First-principles data

At the r²SCAN level, Li3Mo2NaO12Tc2 (Pn-3) shows a calculated VBM–CBM gap of 0.59 eV.
According to r²SCAN, Ti3VCrMnC (F-43m) has a formation energy per atom of -0.31 eV per atom.
According to r²SCAN, CoNZr2 (Cmcm) has a bulk modulus of 163 GPa.
At the r²SCAN level, IrLa2MnN4 (P2_1/m) shows a formation energy per atom of -0.85 eV per atom.
At the r2SCAN+rVV10 level, As3Mo2 (C2/m) (no spin) shows a cell volume per atom of 18.5 A^3/atom.
According to HSE, Fe4O5 (C2) has an average altermagnetic spin splitting (HSE06) of 0.043 eV.
According to PBEsol+DMFT at 600 K with a fixed double counting, paramagnetic, Ac2Fe3Si4 (Cmcm) (double counting: fixed, bands: pbesol, kelvin: 600) has a calculated paramagnetic-phase band gap from dynamical mean-field theory of 0.0 eV, an effective mass enhancement from dynamical mean-field theory of 1.53, an electronic specific heat coefficient γ per formula unit from dynamical mean-field theory of 26.0 mJ/(mol K²), a largest long-time local moment (z component, paramagnetic DMFT) of 0.60 μB and a maximum DMFT instantaneous local moment √⟨m_z²⟩ of 1.89 μB.
At the r2SCAN+U level, CuAl2O4 (copper aluminate) (I-42d) shows a magnetization M of 0.00 μB per atom.
At the r2SCAN+DMFT at 600 K with a fixed double counting level, B6Ti5 (Cmmm) shows a share of the density of states projected onto magnetic ions at the poorer gap edge in dynamical mean-field theory (0 if there is no gap or a wide band sets it) of 0.00 %.
According to r²SCAN, KClO3 (I-43m) has a shear modulus μ of 5 GPa and a Young's modulus of 14 GPa.
At the HSE06+D3 level, MnWO3(SeO4) (P21/c) shows a magnetization M of 0.00 μB per atom.
According to r²SCAN, a (001) slab of B2N2Se (P2) has an E_surf of 0.02 J/m².
According to r²SCAN, AlNbSiZn (P4/nmm) has a cell volume per atom of 15.0 A^3/atom.
At the r2SCAN+rVV10 level, a (001) slab of AlCu3Te4 (I-42m) shows an E_vac − E_F of 5.44 eV.
At the r2SCAN+rVV10 level, Cu2FP (P-1) shows a formation energy per atom of -0.83 eV per atom.
At the r²SCAN level, C2NiW2 (Pnma) shows a magnetization M of 0.00 μB per atom.
According to r2SCAN+rVV10, O7Si2W (P4bm) has a crystal density of 3.94 g/cm^3, a formation energy ΔE_cp relative to the most competing phases of 58 meV per atom and a cohesive energy of the solid of 6.51 eV per atom.
At the r2SCAN+rVV10 level, CoIr2S5 (C2/m) shows a cell volume per atom of 16.4 A^3/atom.
At the r2SCAN+U level, Al2InO6Ti (Pna2_1) (remark: the magnetic order is undecided) shows a maximum local magnetic moment of 0.67 μB, a μ_0M of 0.11 T and an energy gain of the FM state over the most stable alternative spin configuration of 0.0 meV per magnetic atom.
According to HSE, Al23KO34 (Cm) has a cell volume per atom of 10.6 A^3/atom.
At the r²SCAN level, AlLiPtTi (F-43m) shows a magnetization M of 0.00 μB per atom.
At the r²SCAN level, Nb3Te4V2 (Cm) shows a shear modulus μ of 29 GPa and a Young's modulus of 73 GPa.
According to r²SCAN, Nb3Ru5B2 (P4/mbm) has a magnetization M of 0.00 μB per atom.
At the r2SCAN+U level, Fr2NiFeO4 (R-3) shows a bulk modulus of 67 GPa.